Calculated properties

Within r2SCAN+rVV10, monoclinic C$_{6}$H$_{12}$N$_{4}$O$_{6}$ (space group P2$_{1}$/c) is found to have an electron effective mass along the a axis of 0.91 m_e and an electron effective mass along the b axis of 26 m_e.
Within r2SCAN+rVV10, C12H17FN2O3 (space group P-1) is found to have an effective mass of electrons (11° from the normal to the a–c plane) of 0.92 m_e and a m$_{e}$* (7° from [100]) of 8.4 m_e.
Within r2SCAN+rVV10, monoclinic erbium thulium silver sulfide ErTmAg$_{2}$S$_{4}$ (space group P2/m) is found to have an electron effective mass along the a axis of 0.83 m_e, an electron effective mass along the b axis of 0.83 m_e and an effective electron mass along c* of 4.1 m_e.
Within DFT-r2SCAN, Cs4PtS (space group P4/mmm) is found to have a conduction-band effective mass parallel to the ab plane of 0.41 m_e and a conduction-band effective mass along c of 0.47 m_e.
Within r2SCAN+U, rhombohedral strontium cobalt scandium oxide Sr$_{3}$CoScO$_{6}$ (space group R$\bar{3}$c) is found to have a conduction-band effective mass parallel to the ab plane of 10 m_e and a conduction-band effective mass along c of 7.6 m_e.
C10H8CuN2O6V2 (space group P-1) was studied in r2SCAN+rVV10, where its m$_{e}$* at 4° from b equals 13 m_e and its m$_{e}$* (3° from a*) equals 44 m_e.
Within DFT-r2SCAN, tetragonal Ra$_{3}$Y$_{2}$O$_{5}$Cl$_{2}$ (space group I4/mmm) is found to have a conduction-band effective mass parallel to the ab plane of 0.44 m_e and a conduction-band effective mass along c of 0.64 m_e.
Within DFT-r2SCAN, kesterite copper zinc germanium sulfide is found to have a conduction-band effective mass parallel to the ab plane of 0.22 m_e and a conduction-band effective mass along c of 0.21 m_e.
Within r2SCAN+rVV10, monoclinic C$_{3}$H$_{6}$N$_{8}$O$_{3}$ (space group P2$_{1}$/c) is found to have an electron effective mass along the b axis of 2.5 m_e, an electron m* at 4° relative to [101] of 3.6 m_e and an electron m* at 2° relative to [10$\bar{1}$] of 5.8 m_e.
NaBa3NpO6 (space group R-3c) was studied in DFT-r2SCAN, where its conduction-band effective mass parallel to the ab plane equals 30 m_e and its conduction-band effective mass along c equals 12 m_e.
BaCu2(PO4)2·H2O (space group P212121) was studied in DFT-r2SCAN, where its electron effective mass along the b axis equals 8.7 m_e and its electron effective mass along the a axis equals 19 m_e.
monoclinic C$_{4}$H$_{14}$Cl$_{4}$N$_{2}$Pd (space group P2$_{1}$/c) was studied in r2SCAN+rVV10, where its electron effective mass at 6° from the c axis equals 1.4 m_e, its electron effective mass along the b axis equals 1.4 m_e and its m$_{e}$* (6° from a*) equals 4.4 m_e.
BaSr2CrO5 (space group I4/mcm) was studied in r2SCAN+U, where its conduction-band effective mass parallel to the ab plane equals 5.8 m_e and its conduction-band effective mass along c equals 1.4 m_e.
Within r2SCAN+rVV10, C18H10F2N2O (space group P-1) is found to have an electron m* at 16° relative to [111] of 3.1 m_e, an electron effective mass at 16° from the c axis of 7.1 m_e and an electron m* at 20° relative to [1$\bar{1}$0] of 28 m_e.
Within DFT-r2SCAN, LiGe3P3 (space group Pmc21) is found to have a conduction-band effective mass along c of 0.31 m_e, an electron effective mass along the a axis of 0.38 m_e and an electron effective mass along the b axis of 0.41 m_e.
Within r2SCAN+U, Ca2CrWO6 (space group P-1) is found to have an electron m* at 5° relative to [110] of 0.52 m_e, an electron m* at 5° relative to [1$\bar{1}$0] of 0.78 m_e and an effective electron mass along c* of 38 m_e.
rhombohedral potassium actinium sulfide KAcS$_{2}$ (space group R$\bar{3}$m) was studied in r2SCAN+rVV10, where its conduction-band effective mass parallel to the ab plane equals 0.58 m_e and its conduction-band effective mass along c equals 0.63 m_e.
hexagonal Sr$_{3}$Te$_{2}$O$_{9}$ (space group P6$_{3}$/mmc) was studied in DFT-r2SCAN, where its conduction-band effective mass parallel to the ab plane equals 0.44 m_e and its conduction-band effective mass along c equals 0.50 m_e.
Within r2SCAN+rVV10, monoclinic Rb$_{2}$USb$_{2}$Se$_{6}$ (space group C2/m) is found to have a m$_{e}$* (6° from [100]) of 17 m_e and an electron effective mass along the b axis of 34 m_e.
Within r2SCAN+rVV10, triclinic C$_{24}$H$_{26}$N$_{4}$O$_{6}$S$_{2}$ (space group P$\bar{1}$) is found to have an electron effective mass along the b axis of 6.3 m_e.
monoclinic sodium calcium yttrium bromide NaCa$_{2}$YBr$_{8}$ (space group P2/m) was studied in r2SCAN+rVV10, where its electron m* at 20° relative to [10$\bar{1}$] equals 2.0 m_e, its electron effective mass along the b axis equals 3.3 m_e and its electron m* at 23° relative to [101] equals 7.3 m_e.
tetragonal francium palladium hydride Fr$_{2}$PdH$_{4}$ (space group P4$_{2}$/mnm) was studied in r2SCAN+rVV10, where its conduction-band effective mass parallel to the ab plane equals 3.4 m_e and its conduction-band effective mass along c equals 0.60 m_e.
RbTl(BH4)2 (space group R-3m) was studied in DFT-r2SCAN, where its conduction-band effective mass parallel to the ab plane equals 1.2 m_e and its conduction-band effective mass along c equals 1.0 m_e.
monoclinic barium arsenide Ba$_{2}$As$_{3}$ (space group P2$_{1}$/c) was studied in r2SCAN+rVV10, where its m$_{e}$* (27° from [100]) equals 0.63 m_e, its electron effective mass along the b axis equals 1.0 m_e and its electron m* at 4° relative to [101] equals 1.0 m_e.